DFT results

Q: What does r2SCAN give for the recoil ejection of F from the surface of surface-fluorinated monoclinic HfO2(-111) (F areal density 18.3 nm⁻²) (kick along the outward normal to the F atom, which has 2 F-Hf bonds to the surface and lies 0.78 Å below the highest atom, 1.31 nm² cell at 0 K) (remark: not checked against measurements)?
A: The unrelaxed removal energy of neutral F (all atoms fixed) is 7.25 eV.

Q: What does PBEsol on r²SCAN geometries give for the recoil ejection of Br from the surface of Si(100)-(2×1), with one H on each dimer atom, then modified (H replaced by Br: 0.8 per nm²) (kick along the outward normal to the Br atom, which has 1 Br-Si bond to the surface and is outermost, 1.18 nm² cell at 0 K) (remark: the same calculation in r2SCAN missed its lab check on differences between elements' cohesive energies)?
A: The unrelaxed removal energy of neutral Br (all atoms fixed) is 3.86 eV.

Task: estimate the r2SCAN result for the recoil ejection of F from the surface of hydrogen-terminated Si0.5Ge0.5 (100)-(2×1) with singly capped dimer atoms, modified by adding 4.9 × 10¹⁴ cm⁻² of HF (kick along the outward normal to the F atom, which has 1 F-Si bond to the surface and is outermost, 1.22 nm² cell at 0 K) (remark: not checked against measurements).
Answer: unrelaxed removal energy of neutral F (all atoms fixed) 6.74 eV

Q: What does PBEsol on r²SCAN geometries give for the recoil ejection of Si(NH2) from the surface of NH2- and NH-containing a-Si3N4 in a rearranged atomic configuration (kick along the outward normal to the group Si(NH2) as a whole, which has 3 Si-N bonds to the surface and whose Si lies 2.25 Å below the highest atom, 1.16 nm² cell at 0 K) (remark: not checked against measurements; a learned potential made the glass)?
A: The energy required to fully detach neutral Si(NH2) without re-optimisation of either fragment is 12.49 eV.